Calculated properties

r²SCAN+rVV10 with HSE06 band edges gives the ScSb (100) (Fm-3m)/AgAlO₂ (10-10) (P6₃/mmc) interface (remark: this method failed a lab check: a barrier's change between two metals on one substrate) an electron barrier of 0.249 eV and a hole barrier of 2.63 eV. r²SCAN+rVV10 predicts that Cmce LaOS(110) on I-42d CuInSe2(103) has a work of separation of 0.746 J/m², a shortest distance across of 2.06 Å and an interface dipole of -1.96 eV. HSE06 with r²SCAN's spin-orbit shift gives Sb2Te2Se on SnS2 a calculated lower sheet's gap of 2.46 eV and a calculated upper sheet's gap of 0.762 eV. r²SCAN+rVV10 predicts that TaSe₃ (10-1) (P2₁/m) deposited on Ru (0001) (P6₃/mmc) has a work of separation of 1.44 J/m², a shortest distance across of 2.37 Å and a contact potential of 0.122 eV.